Computed values

## adsorbate-free Ru(0001), C atom (bonded to 2 H, C and P) of intact adsorbed BuPO3H2, coverage 0.63 per nm²
r2SCAN+rVV10 results
min. C-H bond distance: 1.09 Å
maximum bond distance r_max(C–H): 1.10 Å
d_C-C: 1.53 Å
d_C-P: 1.78 Å
height relative to the topmost heavy atom of the surface before adsorption: 3.4 Å

## transition state of the gas-phase protolysis Ir(acac)(CO)2 + CH3SH → Ir(CH3S)(CO)2 + Hacac, singlet path; Hacac: acetylacetone (enol), acac: acetylacetonate
ωB97X-D3(BJ) results
length of the forming H–O bond: 1.30 Å
H–O Mayer bond order (forming bond): 0.34

## gas-phase protolysis RuCp2 + PH3 → Ru(PH2)Cp + CpH
ωB97M-V//ωB97X-D3(BJ) results
remark: this method missed its lab check on activation energies; the saddle lies below the separated products
enthalpy of activation at 298 K (singlet pathway, from separated reactants): 206.8 kJ/mol

## F-adsorbed Si(111) (θ = 3.9 F/nm², clean starting surface: 2×2 with adatoms and rest atoms), removal of one surface atom as SiF(g), 1.53 nm² cell
r2SCAN+rVV10 results
remark: not checked against measurements; an upper bound
E_removal (easiest site found, any ligands from the surface): 4.40 eV

## orthorhombic rhodium silicide (Pnma), Cd_{Rh}, rich limits set by the pure elements or spontaneous vacancies, ignoring other compounds
DFT (r2SCAN) results
remark: not checked against measurements
dissolution energy of Cd from bulk Cd (Rh-rich): 2.85 eV
dissolution energy of Cd from bulk Cd (Si-rich): 1.16 eV

## a 4-atom Ta cluster on monolayer MoTe2, lowest form found, unreacted with the surface
r2SCAN+rVV10 results
remark: this method missed its lab check
ΔE per atom relative to bulk metal: 3.38 eV
average binding energy per atom of the supported cluster, free-atom reference (positive = bound): 4.92 eV
fragmentation energy into adsorbed clusters of 2 and 2 atoms: 5.57 eV

## gas-phase oxidative addition Mo(EtCp)2 + CH3OH → MoH(CH3O)(EtCp)2
ωB97X-D3(BJ) results
Hirshfeld atomic charge on molybdenum in reactant 1: 0.36 e
second reactant's reacting O–H bond length: 0.96 Å
second-reactant Mayer bond order for the O–H bond that undergoes reaction: 0.98
Hirshfeld partial charge on the O atom of the second reactant: -0.26 e

## fluorinated monoclinic HfO2(-111), with 18.3 F per nm², after adding 3.1 HF per nm², one impact of a neutral 25 eV Ar atom, incident along the normal, aimed at a point 0.1 Å from the highest Hf atom, on a line that passes 0.82 Å from F 1.7 Å above the top and 0.10 Å from Hf at the top, slab at 0 K, at the moment of the greatest force on the projectile
PBEsol on r2SCAN geometries results
remark: not checked against measurements; one trajectory, not a mean
P.E. w.r.t. the resting slab and a non-interacting projectile: 6.60 eV

## zincblende zinc sulfide, W_{Zn}
hybrid DFT (HSE06) results
most positive stable charge: 2 e
lower limit of the stable charge states: -1 e

## adsorbed SiHCl2 on the mixed Ru/Si-terminated (110) surface of CsCl-type RuSi with a precoverage of 7.2 Cl atoms per nm², 0.97 nm² cell
rev-vdW-DF2 results
remark: the layer rearranges into a higher form than its reference, and a lower one may exist; an adsorbed state may be short-lived
net Bader charge of the adsorbate: 0.06 e
work function change upon adsorption, ΔΦ: 0.11 eV
top harmonic vibrational frequency of the adsorbed species: 1526 cm⁻¹

## 3C-silicon carbide, Sc_{Si}, net spin 0 μB at charge +1 and 1 μB at charge 0
hybrid DFT (HSE06) results
remark: the spin is unsure; may be a broken-symmetry spin state; such values missed their lab check
effective phonon frequency ħΩ for charge state +1 in the +1/0 configuration coordinate diagram: 45 meV
energy released on relaxing charge state 0 from the equilibrium geometry of charge state +1 to its own: 0.41 eV
Huang–Rhys factor in charge state 0, starting from the geometry of charge state +1: 7.6
effective phonon frequency ħΩ for charge state 0 in the +1/0 configuration coordinate diagram: 47 meV

## clean InP(110), reaction AsH2C(CH3)3(g) → AsH2* + C(CH3)3* (dissociative adsorption; AsH2 goes to the In atom and C(CH3)3 to the P atom) at two bonded surface atoms (bare In and bare P), 1.47 nm² cell
ωB97M-V//r2SCAN+rVV10 results
remark: not checked against measurements
precursor-state adsorption energy before reaction (negative = bound): -1.05 eV
reaction energy relative to the separated reactants: -1.48 eV

## bare MgO(100), etch step CCl4(g) → CCl3 (on 2 Mg) + Cl (on 2 Mg), where the CCl3 is held only through its Cl, with no bond from its C to the surface (CCl4 breaking its C-Cl bond), 1.41 nm² cell
r2SCAN+rVV10 results
remark: not checked against measurements; a far lower form of the product probably exists; the saddle may be that of another motion
back-reaction barrier: 0.04 eV

## the gas-phase oxidative addition Pt(acac)2 + CH4 → PtH(acac)2(CH3), acac: acetylacetonate
ωB97X-D3(BJ) results
ΔS_TS (298 K, 1 bar, singlet, step 1 of 2, vs. separated reactants): -88.2 J/(mol K)
ΔZPVE (TS minus isolated reactants, singlet PES, step 1 of 2): -0.9 kJ/mol

## the reaction NiCp(NO)* → Ni(Cp)* + NO* on Ni/Si-terminated NiSi(111) precovered with 2.6 Si per nm², 1.16 nm² cell
optB88-vdW//rev-vdW-DF2 results
remark: the same calculation in rev-vdW-DF2 missed its lab check on clean surfaces' barriers
saddle-point energy with respect to the gaseous reactant: -1.79 eV
coverage-induced shift of the transition-state energy from its clean-surface value, both relative to the gas phase: 0.79 eV

## one F atom on free-standing monolayer h-BN with a 21.8° tilt grain boundary of pentagons and heptagons containing N–N bonds, the relaxed defect's two sides differ, and one is called the upper
RPBE-D3(0) on r2SCAN+rVV10 geometries results
remark: r2SCAN+rVV10 missed the one such barrier measured; bonds of the sheet break open; the atom probably desorbs more easily than it passes; partly strain, at r2SCAN+rVV10's lattice constant
translocation barrier from the upper-side landing site: 4.01 eV
bottom-to-top penetration barrier from the landing site: 4.27 eV

## La dopant on the Al sublattice at the (10-10)-plane 180° domain wall in wurtzite AlN, the zigzag inversion boundary IDB*, charge 0, one defect per 185 Å² of wall, wall moving held flat
HSE06 on r2SCAN+rVV10 geometries results
remark: not checked against measurements
activation energy for motion of an equal area of pristine domain wall: 5.947 eV

## Hdmap adsorbed on Al-terminated NiAl(100), Hdmap: 1-dimethylamino-2-propanol
rev-vdW-DF2 results
remark: this method missed its lab check on binding energies
harmonic Gibbs free energy of adsorption at 10 Pa and 200 °C: -0.16 eV
harmonic Gibbs free energy of adsorption at 10 Pa and 300 °C: 0.13 eV
harmonic Gibbs free energy of adsorption at 10 Pa and 400 °C: 0.42 eV

## dissociation of adsorbed SiHCl3 into adsorbed SiHCl2 and Cl on O-covered, Si-terminated tetragonal MoSi2(112) (12.1 O nm⁻²), 1.24 nm² cell
rev-vdW-DF2 results
remark: this method missed its lab check on clean surfaces' barriers; the surface itself rearranges; the layer has a lower arrangement that the search missed; may include a further rebuilding of the surface; the barrier may be too low, as DFT didn't follow the whole path
barrier height from the adsorbed reactant to the transition state: 1.29 eV
transition-state energy relative to the separately adsorbed products: 1.40 eV

## conversion of the ring species cyclo[CCCHCH(O)CHCH]* to cyclo[CCCHCCH(O)CH]* with release of H* onto Ir(100)
RPBE//rev-vdW-DF2 results
barrier height from the adsorbed reactant to the transition state: 1.50 eV

## substitutional S at an Al site of the coincidence interface joining Al-terminated θ-phase CuAl2(001) to Ta-terminated WC-structured TaN(0001), one solute atom per 1.08 nm², matched at 3:15 surface cells, rotated by 15°, TaN strained by 0.1% and -3.7%
DFT (r2SCAN) results
remark: this method missed its lab check; an idealized interface, with no sites tried inside the TaN; the host has moments that may be an artifact; the conductor would break within itself first; the fracture surfaces are metastable
free-surface minus interface segregation energy per solute atom (Rice-Wang, negative = embrittling), with the solute on the CuAl2 fracture surface: -2.13 eV
change in ideal work of separation per unit area on solute segregation, solute remaining on the CuAl2 surface: -0.32 J m-2

## nitrogen substituting for oxygen together with added hydrogen near the amorphous HfO2/amorphous In3GaZn2O8 interface, 2.6 Å into the amorphous In3GaZn2O8 from interface 1
hybrid DFT (HSE06) results
remark: one site in one model
total spin magnetic moment (q = +2): 0.00 μ_B

## CO loss from the weakly bound gas-phase complex Cr(C2H4)(CO)5⁻ to give Cr(C2H4)(CO)4⁻
ωB97M-V//ωB97X-D3(BJ) results
remark: not checked against measurements
0 K dissociation energy: 0.78 eV

## polar Pca2₁ phase of HfO2 with 6.25 cat.% Er and compensating vacancies on 1.56% of O sites, clamped to the polar phase's (001) plane at -2% biaxial strain, in its own lowest orientation, one quasi-random Hf30Er2O63 cell
r2SCAN+rVV10 results
remark: not checked against measurements
energy referenced to the polar Pca21 film: -25.0 meV per formula unit